According to r2SCAN meta-GGA, EuNpP2 in R-3m has a magnetic moment on the europium atom of 6.58 Bohr magnetons, a magnetic moment on the neptunium atom of 3.31 Bohr magnetons and a magnetic moment on the phosphorus atom of -0.18 Bohr magnetons.

At the r2SCAN+rVV10 level, PaCl4 in I41/a shows a magnetic moment on the protactinium atom of 0.92 Bohr magnetons.

According to r2SCAN meta-GGA, Fe2TiSn in P4/mmm has a magnetic moment on the iron atom of 2.76 Bohr magnetons and a magnetic moment on the titanium atom of -0.82 Bohr magnetons.

According to r2SCAN+rVV10, Sr6Ge2NS in P21/c has a magnetic moment on the germanium atom of 0.24 Bohr magnetons.

According to r2SCAN+U+rVV10, RbSn2VF8 in P-1 has a magnetic moment on the vanadium atom of 1.52 Bohr magnetons.

At the r2SCAN meta-GGA level, Sr8Ag2Ga in Cm shows a magnetic moment on the gallium atom of 0.13 Bohr magnetons.

According to r2SCAN meta-GGA, AgHfF6 in Fm-3m has a magnetic moment on the silver atom of 0.65 Bohr magnetons.

According to r2SCAN+U, RbPu2Br6 in P-31m has a magnetic moment on the plutonium atom of 5.21 Bohr magnetons.

According to r2SCAN meta-GGA, Fe3Si in Fm-3m has a magnetic moment on the silicon atom of -0.09 Bohr magnetons.

According to r2SCAN meta-GGA, Fe2CrGe in I4/mmm has a magnetic moment on the iron atom of 2.62 Bohr magnetons, a magnetic moment on the chromium atom of -2.94 Bohr magnetons and a magnetic moment on the germanium atom of 0.05 Bohr magnetons.

At the r2SCAN meta-GGA level, Ti2RhCu3 in Fddd shows a magnetic moment on the titanium atom of 0.31 Bohr magnetons and a magnetic moment on the rhodium atom of -0.05 Bohr magnetons.

According to r2SCAN meta-GGA, Gd2RuAl3 in P63/mmc has a magnetic moment on the gadolinium atom of 7.23 Bohr magnetons and a magnetic moment on the ruthenium atom of -0.21 Bohr magnetons.

At the r2SCAN meta-GGA level, KLi3Pa2S6 in C2/m shows a magnetic moment on the protactinium atom of 0.88 Bohr magnetons.

According to r2SCAN meta-GGA, ScZrCuGa in F-43m has a magnetic moment on the scandium atom of 0.26 Bohr magnetons, a magnetic moment on the zirconium atom of 0.33 Bohr magnetons, a magnetic moment on the copper atom of 0.05 Bohr magnetons and a magnetic moment on the gallium atom of -0.03 Bohr magnetons.

According to r2SCAN meta-GGA, NaTlIrF6 in P-31c has a magnetic moment on the iridium atom of 0.53 Bohr magnetons and a magnetic moment on the fluorine atom of 0.04 Bohr magnetons.

According to r2SCAN meta-GGA, Sr2PtAmO6 in P21/c has a magnetic moment on the americium atom of 4.56 Bohr magnetons.